Crystal & Symmetry & Theory & Heat of formation [eV/atom] \\
\hline
W2IrRh & P4/mmm, no. 123 & revTPSS & -0.23 \\